DFT-HSE06 gives a neutral Mo-on-Cu antisite in MoCuAl2 (Cmmm) (32-atom cell, from the pure elements) (remark: doubtful: it includes the strain energy of another functional's geometry) a formation energy E_f of 1.1 eV. DFT-HSE06 predicts that neutral interstitial nitrogen in RhPt4Al5 (P4/m, No. 83) (30-atom cell, from the pure elements) (remark: doubtful: it includes the strain energy of another functional's geometry) has a formation energy E_f of 1.3 eV. r²SCAN+D3(BJ) gives a neutral vacancy on the niobium sublattice in NbMoN2 (Pmma, No. 51) (32-atom cell, from the pure elements) (remark: doubtful: it includes the strain energy of another functional's geometry) a formation energy E_f of 2.9 eV. MACE-MPA-0 (machine-learned potential) gives a neutral vacancy on the magnesium sublattice in MgScPd6 (P4/mmm, No. 123) (32-atom cell, from the pure elements) a formation energy E_f of 3.1 eV. DFT-PBEsol predicts that neutral antisite magnesium on the silver sublattice in Mg4La5Ag (P4/mmm, No. 123) (40-atom cell, from the pure elements) has a formation energy E_f of 0.5 eV. DFT-r2SCAN gives a neutral Se vacancy in MgCdSeTe (Cc) (32-atom cell, from the pure elements) a formation energy E_f of 3.6 eV. PET-OMat-S (machine-learned potential) predicts that a neutral Hf-on-Ti antisite in Mg2HfTiN4 (P2/m) (32-atom cell, from the pure elements) has a formation energy E_f of -0.6 eV. vdW-DF-cx predicts that a neutral vacancy on the tantalum sublattice (site 2 of 3) in Ta3TiVC5 (R3m, No. 160) (40-atom cell, from the pure elements) (remark: doubtful: it includes the strain energy of another functional's geometry) has a formation energy E_f of 6.2 eV.